At the r2SCAN+rVV10 level, Rb6BiSb [P-6m2, #187] shows an energy offset between the first and second valence bands of 0.01 eV. According to r2SCAN+rVV10, NaPaSe2S [Cmcm] has an energy offset between the first and second valence bands of 0.00 eV. At the DFT (r2SCAN) level, NaFeAlH6 [P312, #149] shows an energy offset between the first and second valence bands of 0.14 eV. According to r2SCAN+rVV10, LuBiTe3 [R3m, #160] has an energy offset between the first and second valence bands of 0.18 eV.